[a constant relaxation time in r2SCAN with spin-orbit coupling] strontium calcium silicide SrCaSi (Pnma), temperature: 900: Seebeck coefficient S at 900 K and zero doping = -314 uV/K
[a constant relaxation time in r2SCAN] orthorhombic barium digermanide, temperature: 900: Seebeck coefficient S at 900 K and zero doping = -119 uV/K